DFT results

With AM05, we obtain for PdPbF6 (R-3) a mean clamped-ion dielectric constant of 3.808 and an orientationally averaged refractive index in the long-wavelength limit of 1.951.
With AM05, we obtain for monoclinic Pb2ZrSrO7 (#5) (remark: doubtful) a mean clamped-ion dielectric constant of 6.216 and an orientationally averaged refractive index in the long-wavelength limit of 2.493.
With r2SCAN meta-GGA, we obtain for tetragonal BiCa4Te2Cl (#139) a mean clamped-ion dielectric constant of 6.249 and an orientationally averaged refractive index in the long-wavelength limit of 2.500.
Calculations on triclinic Bi5SbO8S (#1) with r2SCAN meta-GGA yield a mean clamped-ion dielectric constant of 5.943 and an orientationally averaged refractive index in the long-wavelength limit of 2.438.
Calculations on cubic Hf3N4 (#227) with r2SCAN+D3(BJ) yield a mean clamped-ion dielectric constant of 8.017, an orientationally averaged refractive index in the long-wavelength limit of 2.831 and an optical anisotropy Δn (ne − no) of 0.000.
Calculations on trigonal In2ScN3 (#164) with DFT (PBEsol) (remark: doubtful) yield a mean clamped-ion dielectric constant of 9.583 and an orientationally averaged refractive index in the long-wavelength limit of 3.096.
Calculations on tetragonal InMg2NaSe4 (#121) with DFT (PBEsol) yield a mean clamped-ion dielectric constant of 5.118 and an orientationally averaged refractive index in the long-wavelength limit of 2.262.
With r2SCAN meta-GGA, we obtain for tetragonal ordered LiI0.5Br0.5 (#122) a mean clamped-ion dielectric constant of 2.873, an orientationally averaged refractive index in the long-wavelength limit of 1.695 and an optical anisotropy Δn (ne − no) of 0.003.
Calculations on cubic AlLiCs2Cl6 (#225) (P = 1 GPa) with AM05 yield a mean clamped-ion dielectric constant of 3.089, an orientationally averaged refractive index in the long-wavelength limit of 1.758 and an optical anisotropy Δn (ne − no) of 0.000.
With DFT (PBEsol), we obtain for monoclinic ZrRb2Cl2Br4 (#12) (+1% uniaxial deformation along [010]) a mean clamped-ion dielectric constant of 3.474 and an orientationally averaged refractive index in the long-wavelength limit of 1.864.
Experimentally, Mg2SiO4 (forsterite) has a refractive index of 1.67 (at 589 nm, single value for birefringent crystal). Experimentally, Mg2SiO4 (forsterite, Pnma) has a size of the birefringence of 0.035 (at 589 nm, gamma minus alpha). With r2SCAN meta-GGA, we obtain for tetragonal Mg2SiO4 (#122) a mean clamped-ion dielectric constant of 2.662, an orientationally averaged refractive index in the long-wavelength limit of 1.631 and an optical anisotropy Δn (ne − no) of -0.009.
Calculations on tetragonal CaSrRb2As2 (#115) with r2SCAN meta-GGA yield a mean clamped-ion dielectric constant of 5.262 and an orientationally averaged refractive index in the long-wavelength limit of 2.294.
With r2SCAN meta-GGA, we obtain for orthorhombic Ca3SrTe3S (#38) a mean clamped-ion dielectric constant of 5.518 and an orientationally averaged refractive index in the long-wavelength limit of 2.349.
With GAM, we obtain for monoclinic InLi5O4 (#12) a mean clamped-ion dielectric constant of 3.365 and an orientationally averaged refractive index in the long-wavelength limit of 1.834.
With r2SCAN meta-GGA, we obtain for monoclinic AuAg2Cs3Cl6 (#12) a mean clamped-ion dielectric constant of 2.123 and an orientationally averaged refractive index in the long-wavelength limit of 1.457.
With r2SCAN meta-GGA, we obtain for spinel In2MgSe4 a mean clamped-ion dielectric constant of 6.837, an orientationally averaged refractive index in the long-wavelength limit of 2.615 and an optical anisotropy Δn (ne − no) of 0.000.